Computed values

formula & system & functional & remark & result \\
\hline
H interstitial near the a-Al2O3/β-Ga2O3(-201) interface & 0.2 Å into the β-Ga2O3 from interface 1, bonded to 1 O at charge +1, bonded to 3 Al at charge -1 & HSE06 hybrid DFT & one site in one model & net spin moment, q = -1 0.00 μB; shortest bond distance from the H atom, to a neighbouring Al, charge state -1 1.749 Å; IAO partial charge on H (charge state -1) -0.28 e \\
regular O atom (as a self-trapping site) near the interface of amorphous HfO2 on amorphous InGaZn4O7 & d = 2.3 Å from interface 1 into a-InGaZn4O7, first shell 1 Ga / 1 In / 1 Zn & HSE06 hybrid DFT & one site in one model & net spin moment, q = 0 0.00 μB \\
an O dangling bond (backed by one Si) with added H near the interface of SiO2 on Si(110) (model 2) & 3.6 Å into the amorphous SiO2 from interface 2 & HSE06 hybrid DFT & one site in one model & net spin moment, q = 0 0.00 μB \\
an N vacancy with added 2 F near the interface of Si3N4 on the polar faces of GaN & 1.4 Å into the GaN from interface 1, the Ga face, (0001), of GaN against Si3N4 & HSE06 hybrid DFT & one site in one model; the defect moves or rebonds away from this site & net spin moment, q = -1 0.00 μB \\